Calculations on the V_Ga–Sc_Ga center in GaN (gallium(III) nitride) (charge 0, spin 3/2, about Cs symmetry, nucleus: Ga with 4 N at 1.93 to 1.95 Å, 3.89 Å from the atom with the most spin) with PBEsol on HSE06 geometries (remark: the isotropic part lacks core polarization) yield a gallium-69 contact hyperfine constant of -27.2 MHz and a ⁶⁹Ga anisotropic hyperfine parameter b (A∥ = a + 2b) of 1.17 MHz.

Calculations on the Zn_Ga–N_O center in β-gallia (charge +3, spin 1/2, on the Ga site with 4 O at a mean 1.84 Å and the O site with 3 Ga at a mean 1.91 Å, about Cs symmetry, nucleus: Ga with 6 O at 1.86 to 2.25 Å, 2.62 Å from the atom with the most spin) with PBEsol on HSE06 geometries (remark: the isotropic part lacks core polarization) yield a gallium-69 contact hyperfine constant of 55.2 MHz and a ⁶⁹Ga anisotropic hyperfine parameter b (A∥ = a + 2b) of 3.06 MHz.

With PBEsol on HSE06 geometries, we obtain for Pd_Ga in GaP (gallium(III) phosphide) (charge 0, spin 3/2, about Td symmetry, nucleus: Ga with 4 P at 2.36 Å, 5.45 Å from the atom with the most spin, mean of 6 alike) (remark: the ground state is unsure; the isotropic part lacks core polarization) a gallium-69 contact hyperfine constant of 0.41 MHz and a ⁶⁹Ga anisotropic hyperfine parameter b (A∥ = a + 2b) of 0.07 MHz.

Calculations on the Sn_Ga–O_As center in GaAs (gallium(III) arsenide) (charge +1, spin 1/2, about C3v symmetry, nucleus: Ga with 4 As at 2.44 to 2.47 Å, 4.15 Å from the atom with the most spin, mean of 3 alike) with PBEsol on HSE06 geometries (remark: this charge is never the stable one; the isotropic part lacks core polarization) yield a gallium-69 contact hyperfine constant of 21.0 MHz and a ⁶⁹Ga anisotropic hyperfine parameter b (A∥ = a + 2b) of 6.01 MHz.